Computed values

We ran RPBE//rev-vdW-DF2 on the Br adatom on Al(CH<sub>3</sub>)-precovered, Al-terminated Al<sub>3</sub>Ti(110) (5.7 Al(CH<sub>3</sub>) per nm²) (cell cross-section 1.4 nm^2) (remark: the same calculation in rev-vdW-DF2 missed its lab check on clean surfaces; an adsorbed state may be short-lived; the layer has a lower arrangement that the search missed; the search may have missed a lower arrangement of the layer) and found that its energy of adsorption (negative = exothermic) is -2.67 eV and its ΔΔE_ads vs. clean surface (positive = weaker binding) is 0.16 eV.
When IrF<sub>6</sub> adsorbed on an IrSi(011) slab (axes b < a < c), Si-terminated and precovered with 7.6 Si per nm² (cell cross-section 1.57 nm^2) is calculated with r2SCAN+rVV10//rev-vdW-DF2 (remark: the same calculation in rev-vdW-DF2 missed its lab check on clean surfaces; the surface itself rearranges; an adsorbed state may be short-lived; it may split as it lands), the energy of adsorption (negative = exothermic) is -6.53 eV.
We ran rev-vdW-DF2//r2SCAN+rVV10 on MoO<sub>2</sub>Cl<sub>2</sub> adsorbed on graphite(0001) (undissociated, 0.77 molecules/nm²) (remark: not checked against measurements) and found that its adsorption energy, defined as E(adsorbate/surface) − E(surface) − E(free adsorbate) is -0.40 eV.
We ran r2SCAN+rVV10//rev-vdW-DF2 on Si<sub>2</sub>Cl<sub>6</sub> on Si-terminated tetragonal MoSi<sub>2</sub>(112) in the presence of preadsorbed iodine (4.8 × 10¹⁴ atoms/cm²) (cell cross-section 1.24 nm^2) (remark: the same calculation in rev-vdW-DF2 missed its lab check on clean surfaces) and found that its energy of adsorption (negative = exothermic) is -0.44 eV and its ΔΔE_ads vs. clean surface (positive = weaker binding) is 0.16 eV.
When CH<sub>3</sub>OH adsorbed on Ir(111) with a precoverage of 3.9 CO nm⁻² (cell cross-section 1.03 nm^2) is calculated with optB88-vdW//rev-vdW-DF2 (remark: the same calculation in rev-vdW-DF2 missed its lab check on clean surfaces), the energy of adsorption (negative = exothermic) is -0.62 eV and the ΔΔE_ads vs. clean surface (positive = weaker binding) is 0.11 eV.
When ZrCl<sub>4</sub> adsorbed on a fluorinated anatase TiO<sub>2</sub>(001) surface with 4.7 F per nm² in terminal (singly coordinated) sites (undissociated, 0.78 molecules/nm²) is calculated with rev-vdW-DF2//r2SCAN+rVV10 (remark: not checked against measurements; the real surface's reconstruction is left out), the adsorption energy, defined as E(adsorbate/surface) − E(surface) − E(free adsorbate) is -1.48 eV.
When 1,3-cyclohexadiene on the Mo(110) surface with 1.7 C<sub>6</sub>H<sub>6</sub>/nm² preadsorbed (1.75 nm² cell, chd: 1,3-cyclohexadiene) is calculated with RPBE//rev-vdW-DF2 (remark: the same calculation in rev-vdW-DF2 missed its lab check on clean surfaces), the energy of adsorption (negative = exothermic) is -0.58 eV.
When MoO2Br2 adsorbed on Si-terminated Mo3Si(110) precovered with 7.4 Br per nm² (1.35 nm² cell) is calculated with r2SCAN+rVV10//rev-vdW-DF2 (remark: the same calculation in rev-vdW-DF2 missed its lab check on clean surfaces), the energy of adsorption (negative = exothermic) is -0.44 eV.
When adsorbed SiH<sub>3</sub>CH<sub>3</sub> on Si-terminated NiSi<sub>2</sub>(111) carrying 15.6 pre-adsorbed Ni per nm² (cell cross-section 1.15 nm^2) is calculated with rev-vdW-DF2 (remark: this method missed its lab check on clean surfaces), the energy of adsorption (negative = exothermic) is -1.62 eV.
We ran RPBE//rev-vdW-DF2 on Rh(acac)(cod) adsorbed on Rh(111) precovered with 11.4 Al per nm² (1.57 nm² cell, acac: acetylacetonate, cod: 1,5-cyclooctadiene) (remark: the same calculation in rev-vdW-DF2 missed its lab check on clean surfaces; a bond is so stretched that an adsorbate may be little more than its pieces; the layer has a lower arrangement that the search missed; the search may have missed a lower arrangement of the layer) and found that its energy of adsorption (negative = exothermic) is -1.82 eV.
We ran HSE06-D3//r2SCAN+rVV10 on acetylacetone (enol) adsorbed on amorphous Si3N4 with 4.3 F and 4.3 NH per nm² (undissociated, 0.86 molecules/nm²) (remark: not checked against measurements; one small patch, and a learned potential made the glass; the surface is metastable, as it has a lower form) and found that its adsorption energy, defined as E(adsorbate/surface) − E(surface) − E(free adsorbate) is -0.85 eV.
We ran r2SCAN+rVV10 on GaMe3 adsorbed on hydroxylated α-Al2O3(1-102), with 4.1 terminal OH and 4.1 bridging OH per nm² (coverage 0.82 per nm², intact) (remark: not checked against measurements) and found that its adsorption energy, defined as E(adsorbate/surface) − E(surface) − E(free adsorbate) is -1.32 eV.
We ran RPBE-D3//r2SCAN+rVV10 on GeH<sub>4</sub> on a single free h-BN sheet (undissociated, 0.74 molecules/nm²) (remark: not checked against measurements) and found that its adsorption energy, defined as E(adsorbate/surface) − E(surface) − E(free adsorbate) is -0.20 eV.
When SiH<sub>2</sub>I<sub>2</sub>* on CH-precovered Si-terminated t-WSi<sub>2</sub>(112) (6.4 CH per nm²) (cell cross-section 1.24 nm^2) is calculated with rev-vdW-DF2 (remark: this method missed its lab check on clean surfaces; the surface itself rearranges), the energy of adsorption (negative = exothermic) is -0.61 eV and the ΔΔE_ads vs. clean surface (positive = weaker binding) is 0.02 eV.
When ZrCl4 adsorbed on Pt(111), with a quarter layer of O in fcc hollows (2×2) (coverage 0.94 per nm², intact) is calculated with rev-vdW-DF2 (remark: not checked against measurements; a bond of the surface opens), the adsorption energy, defined as E(adsorbate/surface) − E(surface) − E(free adsorbate) is -1.81 eV.
When Hf(NEtMe)4 adsorbed on bare bixbyite In2O3(111) (coverage 0.56 per nm², intact) is calculated with rev-vdW-DF2//r2SCAN+rVV10 (remark: not checked against measurements), the adsorption energy, defined as E(adsorbate/surface) − E(surface) − E(free adsorbate) is -2.41 eV.
We ran RPBE//rev-vdW-DF2 on atomic I adsorbed on Ru(0001) precovered with 1.3 dmpd per nm² (1.59 nm² cell, dmpd: 2,4-dimethylpentadienyl) (remark: the same calculation in rev-vdW-DF2 missed its lab check on clean surfaces) and found that its energy of adsorption (negative = exothermic) is -2.91 eV.
We ran optB88-vdW//rev-vdW-DF2 on TaI<sub>5</sub>/TaSi<sub>2</sub>(10-12) (Si-terminated, Si precoverage 11.8 nm⁻²) (cell cross-section 1.53 nm^2) (remark: the same calculation in rev-vdW-DF2 missed its lab check on clean surfaces; an adsorbed state may be short-lived) and found that its energy of adsorption (negative = exothermic) is -2.07 eV.
When AlCl2F adsorbed on Al-terminated NiAl(100) is calculated with rev-vdW-DF2 (remark: this method missed its lab check), the energy of adsorption (negative = exothermic) is -2.74 eV and the E<sub>form</sub> using solid Al and HCl, HF and H<sub>2</sub> gases as references is -5.99 eV.
When SiH<sub>3</sub>N(CH<sub>3</sub>)<sub>2</sub> adsorbed on Ni-terminated δ-Ni<sub>2</sub>Si(100) (axes b < a < c) precovered with 2.9 PF<sub>3</sub> per nm² (cell cross-section 1.05 nm^2) is calculated with rev-vdW-DF2 (remark: this method missed its lab check on clean surfaces; the layer rearranges into a higher form than its reference, and a lower one may exist; an adsorbed state may be short-lived; it may split as it lands), the energy of adsorption (negative = exothermic) is -1.98 eV and the ΔΔE_ads vs. clean surface (positive = weaker binding) is 0.27 eV.
We ran optB88-vdW//rev-vdW-DF2 on atomic Cl on PtSi(011), Si termination, axis convention b < a < c, precovered by 5.1 F per nm² (cell cross-section 1.58 nm^2) (remark: the same calculation in rev-vdW-DF2 missed its lab check on clean surfaces; the surface itself rearranges; the layer rearranges into a higher form than its reference, and a lower one may exist) and found that its energy of adsorption (negative = exothermic) is -2.92 eV and its ΔΔE_ads vs. clean surface (positive = weaker binding) is 0.87 eV.
We ran vdW-DF2 on MoCl<sub>5</sub>(ads) on clean Al(111) (undissociated, 0.91 molecules/nm²) (remark: the same calculation in r2SCAN+rVV10 missed its lab check; the slab relaxes otherwise than in r2SCAN+rVV10) and found that its adsorption energy, defined as E(adsorbate/surface) − E(surface) − E(free adsorbate) is -3.67 eV.
We ran r2SCAN+rVV10 on H<sub>2</sub> on aminated monoclinic-phase HfO<sub>2</sub>(001), 3.8 μ₂-NH<sub>2</sub> and 3.8 μ₂-OH per nm² (undissociated, 0.95 molecules/nm²) (remark: not checked against measurements; the surface is metastable, as it has a lower form) and found that its adsorption energy, defined as E(adsorbate/surface) − E(surface) − E(free adsorbate) is -0.13 eV.
We ran optB88-vdW//rev-vdW-DF2 on NiCl<sub>2</sub>* on Ni(111) (remark: the same calculation in rev-vdW-DF2 missed its lab check) and found that its energy of adsorption (negative = exothermic) is -3.14 eV and its E<sub>form</sub> (ref. Ni(s), HCl(g), H<sub>2</sub>(g)) is -1.87 eV.
When AlH2(Me-amd) adsorbed on Cu(111) (Me-amd: N,N'-dimethylacetamidinate) is calculated with r2SCAN+rVV10//rev-vdW-DF2 (remark: the same calculation in rev-vdW-DF2 missed its lab check; some starts fell apart, so it may be short-lived), the energy of adsorption (negative = exothermic) is -1.71 eV and the E<sub>form</sub> using solid Al and CH<sub>4</sub>, NH<sub>3</sub> and H<sub>2</sub> gases as references is 3.05 eV.
We ran rev-vdW-DF2 on CO(ads) on clean Au(111) (undissociated, 0.86 molecules/nm²) (remark: the same calculation in r2SCAN+rVV10 missed its lab check; the real surface's reconstruction is left out) and found that its adsorption energy, defined as E(adsorbate/surface) − E(surface) − E(free adsorbate) is -0.43 eV.
When NO on the fully Si–H terminated Si(110) surface (undissociated, 0.80 molecules/nm²) is calculated with HSE06-D3//r2SCAN+rVV10 (remark: not checked against measurements; at best metastable, as a reacted form is lower in r2SCAN+rVV10), the adsorption energy, defined as E(adsorbate/surface) − E(surface) − E(free adsorbate) is -0.11 eV.
We ran ωB97M-V//r2SCAN+rVV10 on CoCp(CO)2 adsorbed on 4H-SiC(0001), with one H on each top Si atom (undissociated, 1.02 molecules/nm²) (remark: not checked against measurements) and found that its adsorption energy, defined as E(adsorbate/surface) − E(surface) − E(free adsorbate) is -0.49 eV.
When PH<sub>3</sub> on the fluorinated rutile GeO<sub>2</sub>(110) surface carrying 5.6 terminal and 5.6 bridging F atoms per nm² (undissociated, 0.93 molecules/nm²) is calculated with RPBE-D3//r2SCAN+rVV10 (remark: not checked against measurements; depends on the slab's thickness), the adsorption energy, defined as E(adsorbate/surface) − E(surface) − E(free adsorbate) is -0.24 eV.
When iPrOH adsorbed on fluorinated rutile SnO2(110), with 4.7 terminal F and 4.7 bridging F per nm² (coverage 0.78 per nm², intact) is calculated with HSE06-D3//r2SCAN+rVV10 (remark: not checked against measurements; depends on the slab's thickness), the adsorption energy, defined as E(adsorbate/surface) − E(surface) − E(free adsorbate) is -0.88 eV.
When the CuCl adsorbate on the Al termination of θ-CuAl<sub>2</sub>(001) with an existing copper adlayer of 5.5 atoms nm⁻² (cell cross-section 1.46 nm^2) is calculated with r2SCAN+rVV10//rev-vdW-DF2 (remark: the same calculation in rev-vdW-DF2 missed its lab check on clean surfaces; an adsorbed state may be short-lived; the layer has a lower arrangement that the search missed), the energy of adsorption (negative = exothermic) is -4.11 eV.
When Mo(CO)6 on a GaN(0001) slab with OH on three out of four top Ga atoms and H2O on the others (intact molecule, surface coverage 0.95 nm^-2) is calculated with ωB97M-V//r2SCAN+rVV10 (remark: not checked against measurements; the slab has an unscreened polarization field; the surface is metastable, as it has a lower form), the adsorption energy, defined as E(adsorbate/surface) − E(surface) − E(free adsorbate) is -0.44 eV.